formula; symmetry; system; functional; remark; result
indium nitride; -; H replacing N, charge state +2, free-carrier scattering neglected, defect concentration 1 × 10²⁰ cm⁻³, directionally averaged; PBEsol (partly with r²SCAN force constants) + T-matrix and Boltzmann transport; "the same calculation in r2SCAN missed its lab check on dopants that give free carriers; the defect's scattering is probably a little low; the host's gap nearly or wholly closes in this functional; rough, as an atom is too loosely held to be harmonic"; "κ_L (300 K, boundary MFP 20 nm) 8.75 W/m·K; κ_L (300 K, boundary MFP 100 nm) 16.5 W/m·K; κ_L (300 K, boundary MFP 1000 nm) 25.1 W/m·K"
Mo_2 on monolayer h-BN; -; lowest-energy flat-lying configuration; r²SCAN+rVV10; the flat form isn't level; "minimum Mo-Mo interatomic distance in the cluster 2.01 angstrom; min. distance to a surface nitrogen atom 2.61 angstrom; Q_Bader of the cluster 0.08 e; cluster-projected net spin moment, Hirshfeld scheme 0.2 μB; binding energy of the cluster to the surface, relative to the free cluster in the same frozen geometry (positive if bound) 0.50 eV"
glassy Ga2O3; -; O atom (bonded to 3 Ga at 1.90 to 1.93 Å) (the lower in coupling of 2 such), defect-free, melt-quenched sample 2; HSE06 on r²SCAN geometries; "such values missed their lab check; a learned potential made the glass"; ¹⁷O quadrupole coupling constant (C_Q) 5.88 MHz
monoclinic zirconia; P2_1/c, monoclinic; Ru replacing Zr, M_tot = 1 μ_B at q = -1, M_tot = 0 μ_B at q = -2; DD-r²SCAN; -; "configuration coordinate displacement ΔQ for the -1/-2 transition 1.82 amu^½ Å; maximum ionic displacement between the -1 and -2 charge states 0.15 angstrom"
dissociation of adsorbed C2H6 into adsorbed C2H5 and H on the Si/Ti-terminated Ti5Si3(0001) surface; -; -; RPBE//rev-vdW-DF2; "its magnetic state may differ from rev-vdW-DF2's; the program warned about an electronic state"; saddle-point energy with respect to the gaseous reactant 0.94 eV
Rh(C2H4)2(acac) adsorbed on Rh(111) precovered with 23.5 B per nm²; -; 1.57 nm² cell, acac: acetylacetonate; RPBE//rev-vdW-DF2; "the same calculation in rev-vdW-DF2 missed its lab check on clean surfaces; an adsorbed state may be short-lived; the layer has a lower arrangement that the search missed; the search may have missed a lower arrangement of the layer"; adsorbate binding energy (negative = attractive) 0.16 eV
IGZO; P2/m, monoclinic; Cr replacing Ga, Ga and Zn ordered in rows, charge 0, spin 3/2, about Cs symmetry, nucleus: Zn with 4 O at 1.98 to 2.01 Å, 3.35 Å from the atom with the most spin, mean of 2 alike; HSE06; the isotropic part lacks core polarization; "⁶⁷Zn A-tensor principal value closest to zero 2.62 MHz; middle ⁶⁷Zn A-tensor principal value (ordered by magnitude) 2.65 MHz; ⁶⁷Zn HFC tensor eigenvalue of greatest magnitude 3.24 MHz"
β-Si3N4(0001) with 6.0 NH2 and 6.0 NH per nm²; -; Hf atom (bonded to 4 O, and to N of the surface) of intact adsorbed Hf(OMe)4, coverage 0.67 per nm²; r²SCAN+rVV10; -; "length of the shortest hafnium–oxygen bond 1.93 angstrom; longest Hf–O bond length 2.00 angstrom; Hf(adsorbate)-N(surface) bond distance 2.34 angstrom; height z (z = 0 at the top heavy atom of the adsorbate-free surface) 2.3 angstrom"
amorphous TiSi2O6; -; one H2 molecule, at one cell's lowest site, centred 2.84 Å from the nearest atom of the undisturbed glass, closest contact H to O 2.82 Å; PBE0-D3(BJ) on r²SCAN+rVV10 geometries; "not checked against measurements; a learned potential made the glass; bonds of the glass change; counted from a lower form of the glass"; energy of solution from the gas phase (negative if energetically favourable) -0.15 eV
single Rh adatom on the Cu(110) surface; -; -; r²SCAN+rVV10; this method missed its lab check on barriers; "E_a for hopping along the fast-diffusion direction 0.428 eV; adatom migration barrier for hopping in the second most favorable direction 2.048 eV; adatom–surface atom exchange barrier, E_ex 0.363 eV"
gas-phase dissociation GaCl3(SMe2) → GaCl2(SMe2) + Cl; -; -; r²SCAN-D4//ωB97X-D3(BJ); not checked against measurements; ΔE_diss(0 K) 4.33 eV
Ge; Fd-3m; ordered alloy with B on 1 of 16 Ge sites, neutral Ge15B cell of symmetry F-43m, in tension along [111], other stresses relaxed; HSE06 on r²SCAN geometries; on a coarse k-mesh that may miss the band edges; band gap at the r2SCAN peak stress (highest occupied to lowest unoccupied level, zero if the solute adds carriers) 0.00 eV
rhodium aluminide; Pm-3m, cubic; free-standing (100) slab, 1.94 nm thick,, 13 atomic planes, top and bottom surfaces terminated by aluminum; RPBE on rescaled r²SCAN geometries; this method missed its lab check on elements' work functions; electron work function 3.89 eV
reaction SiCl3Br(g) → SiCl2Br(g) + Cl(g); -; -; CCSD(T)//ωB97X-D3(BJ); not checked against measurements; ΔE_diss(0 K) 4.62 eV
the reaction Ti(N(CH3)2)2Cl2* + AlCl3* → Ti(N(CH3)2)2Cl* + AlCl4* on Al-terminated γ-TiAl(110); -; -; r²SCAN+rVV10//rev-vdW-DF2; "the same calculation in rev-vdW-DF2 missed its lab check; the slab's lower magnetic state isn't used; further bonds break past the saddle"; energy barrier measured from the isolated adsorbed reactants 1.03 eV
orthorhombic Pca2_1 HfO2:Ce with Ce on 12.5% of cation sites and the dopants put into adjacent cation planes in turn, the planes normal to the polar phase's c axis; -; σ = 0, Hf28Ce4O64 cell, uniform +P → tetragonal → −P switching; r²SCAN+rVV10; "this method missed its lab check; real films switch at far lower fields"; "ideal coercive field from the steepest point of the switching energy profile, forward 13.3 MV/cm; E_c,int from the path's maximum slope, backward direction 13.0 MV/cm"
zinc-blende GaAs; F-43m; Cl on As's site, in its lowest form at each charge; r²SCAN; -; "lowest principal elastic dipole moment at charge 0 (positive sign: defect expands the lattice) -8.4 eV; intermediate eigenvalue of the elastic dipole tensor in charge state 0 (positive for lattice expansion) 3.0 eV; largest principal value of the elastic dipole tensor in charge state 0 (positive for lattice expansion) 8.3 eV"
zirconium nitride; Fm-3m, cubic; one Cl atom captured by the Zr monovacancy, Cl with 6 N and 4 Zr neighbors; r²SCAN; -; "partial charge on chlorine from Bader analysis -0.70 e; QTAIM atomic basin volume of Cl 16.7 Å³"
Si(NH2)(OH)2-NHSiH3 cluster model of silicon nitride at the third transition state of H3PO4-mediated Si–N bond hydrolysis in water; -; "3 further explicit waters, etchant at 1 mol/L, associative path; at this point: H transfer"; ωB97M-V/SMD//B3LYP-D4; -; "WBI(Si–N_leaving) 0.61; intrinsic atomic orbital (IAO) charge on the Si center 1.82 e; partial charge on the leaving nitrogen from intrinsic atomic orbital analysis -1.08 e"
layered hexagonal (held flat) Al0.83Sc0.17N with O on 6.25% of anion sites and compensating vacancies on 2.08% of cation sites; -; stress-free, Al39Sc8N45O3 SQS supercell, one configuration; r²SCAN+rVV10; -; "ECN(O) 3.4; average first-shell bond length of O 1.928 angstrom"
amorphous In-Ga-Zn oxide (In:Ga:Zn = 1:2:1); -; "Ga atom (neighbours O at 1.84, 1.87 and 1.91 Å; nearest metal Ga at 3.04 Å; 1.8 Å from the defect) with the most spin in its sphere at an O vacancy (charge +1; the missing O was bonded to 1 In, 2 Ga and 1 Zn; nearest metals Ga at 1.8 Å, In at 1.9 Å, Ga at 2.5 Å, Zn at 2.6 Å and Ga at 3.8 Å)"; HSE06 on r²SCAN geometries; "not checked against measurements; a learned potential made the glass; this method's Ga and In couplings were 30 to 70% too small in two measured radicals; the isotropic part lacks core polarization; this form is never the stable one in HSE06"; "⁶⁹Ga isotropic hyperfine coupling constant 1492 MHz; ⁶⁹Ga principal HFCC (smallest in magnitude) 1434 MHz; ⁶⁹Ga hyperfine coupling A_yy (intermediate-magnitude principal value) 1436 MHz; principal ⁶⁹Ga HFCC (largest in magnitude) 1605 MHz"
gaseous TaF4(OiPr); -; -; PBE0-D3(BJ); -; "r_min(Ta–F), centre to ligand 1.866 angstrom; maximum centre–ligand Ta–F bond distance 1.885 angstrom; Ta-O bond length (central atom to ligand) 1.812 angstrom; IAO partial charge of the central Ta atom 2.15 e; central-atom Ta charge from Bader charge analysis 3.19 e"
Mo(110) with a terrace F density of 8.0 per nm²; -; etch step *MoF4 + *F → MoF5(g) (the Mo is an adatom, and takes F from the terrace), 1.12 nm^2 surface supercell; rev-vdW-DF2//r²SCAN+rVV10; "not checked against measurements; the open-shell product is less sure"; desorption energy of the gas-phase product from its most stable adsorbed configuration found 3.45 eV
gas-phase dissociation VCl3(OEt) → VCl2(OEt) + Cl; -; -; B2GP-PLYP-D3(BJ)//ωB97X-D3(BJ); not checked against measurements; ΔE_diss(0 K) 3.40 eV